Computed values

- bixbyite In2O3 (Ia-3), Ti on In's site next to a vacancy of In, charge -1, spin 1/2, on the In site with 6 O at a mean 2.18 Å and the In site with 6 O at a mean 2.19 Å, about C1 symmetry, nucleus: In with 6 O at 2.11 to 2.23 Å, 2.23 Å from the atom with the most spin: DD-PBE0 on HSE06 geometries (remark: this charge is never the stable one; the isotropic part lacks core polarization) ¹¹⁵In isotropic hyperfine constant -141 MHz, axial hyperfine parameter b for indium-115 (with A∥ = a + 2b) 0.54 MHz